Q: What does DFT (r2SCAN) give for the (10-10) surface of α-NiS (P63/mmc) (11.8 Å film)?
A: The surface energy γ is 0.56 J m-2.

Q: What does HSE12s give for the CdSnHg₂Se₄(110) surface (Pmn2₁) (thickness t = 11.4 Å)?
A: The calculated band gap is 1.66 eV.

Task: estimate the DFT (LDA) result for arsenopyrite-type FeAsSe (remark: doubtful: it includes the strain energy of another functional's geometry).
Answer: E_f -0.39 eV per atom

Q: What does hybrid DFT (HSE06) give for the Bi₂O₂S(001) surface (Pnnm) (thickness t = 7.6 Å)?
A: The surface energy γ is 0.44 J m-2.